Simulation summary

Q: What does LAK on r2SCAN geometries give for a Zn atom (bonded to 4 O; 3.58 Å from the defect) at an O vacancy (charge 0; the missing O was bonded to 1 In and 2 Zn; nearest metals Zn at 1.7 Å, Zn at 1.7 Å, In at 2.5 Å, Ga at 3.6 Å and Zn at 3.6 Å) in amorphous InGaZnO4 (cooled at 270 K/ps) (remark: such values missed their lab check; a learned potential made the glass)?
A: The ⁶⁷Zn quadrupole coupling constant (C_Q) is 24.5 MHz.